Calculated properties

Formula  Symmetry  Case  Theory  Remark  Result
B2 SbU  -  -  r2SCAN+rVV10  -  vibrational free energy (50 K) 17 meV/atom; vibrational free energy (100 K) 9 meV/atom; vibrational free energy (200 K) -21 meV/atom; vibrational free energy (298 K) -63 meV/atom; vibrational free energy (600 K) -236 meV/atom; vibrational free energy (1000 K) -526 meV/atom
Bi6Ca4O13  Amm2  -  r2SCAN  -  elastic constant (C44) 32.8 GPa; elastic constant (C55) 30.0 GPa; elastic constant (C66) 14.1 GPa
AlCa6N5  P6_3/mcm  -  r2SCAN + spin-orbit coupling  The undoped crystal's own electrons and holes change the coefficient by 10 μV/K or more up to 10¹⁹ per cm³ at 900 K, and the second set's often at heavier doping and lower temperature too. Those values, of which some even have their sign reversed, hang on the gap, and on giving electrons and holes the same relaxation time. r2SCAN usually makes a gap too narrow. HSE06 gives these bands a gap of 1.50 eV  undoped Seebeck coefficient (600 K) -651 μV/K; undoped Seebeck coefficient (900 K) -479 μV/K
Cu2S3SeSiZn  Cm  -  r2SCAN + spin-orbit coupling  -  undoped carriers of each sign (900 K) 9.3e+15 per cm³
AgLaNi  Cmcm  -  r2SCAN  -  plasma energy (a) 4.0 eV; plasma energy (b) 3.5 eV; plasma energy (c) 4.2 eV
AgMgF3  Pnma  -  r2SCAN  -  static permittivity 8
Nb6O16Sr  Amm2  -  r2SCAN  -  spontaneous polarisation 19.4 μC/cm²; switching barrier upper bound 39.1 meV/atom; polar well depth upper bound 22.5 meV/atom; ideal switching field upper bound 60.0 MV/cm; non-polar reference's energy above the crystal 27.9 meV/atom
Ag4O4Si  P4_2/n  at a temperature of 300 K  r2SCAN  -  frequency below which heat is carried (50%) 42 cm-1; frequency below which heat is carried (90%) 256 cm-1
Ba2BiCoO6  I4/mmm  Bi(4f7/2) photoemission peak  HSE06  -  binding energy from the valence band top 155.18 eV
Ba3Sn2  P4_32_12  -  r2SCAN  -  static permittivity 28
CuGa4InSe8  P-42m  -  r2SCAN  -  band edge's slope at 300 K (valence edge at a fixed lattice) 0.22 meV/K; band edge's zero point shift (valence edge at a fixed lattice) 40 meV; band edge's shift at 300 K (valence edge at a fixed lattice) 87 meV
BeHgTe2  I-42d  -  r2SCAN and r2SCAN+rVV10  -  electronic permittivity 9.46; ionic permittivity 5.19; refractive index 3.08; birefringence 0.165; reflectance below the gap 0.259; electronic polarisability 19.5 Å³ per formula unit